Simulation summary

r²SCAN+U predicts that CrVO$_4$ [Pnc2, orthorhombic] has a maximum magnetic moment on an individual atom of 2.37 μ_B, a volume magnetization μ$_{0M}$ of 0.60 T and a lowest energy among non-FM spin configurations, referenced to FM of 10.9 meV per magnetic atom. Experimentally, CrVO4 (Cmcm) has an ordered moment of 2.1 μB (for Cr, 4.2 K).

r²SCAN gives MnBeSb [R3m] a maximum magnetic moment on an individual atom of 3.93 μ_B, a volume magnetization μ$_{0M}$ of 0.00 T, an absolute spin polarisation at the Fermi level of 0.0 % and a lowest energy among non-FM spin configurations, referenced to FM of -42 meV per magnetic atom.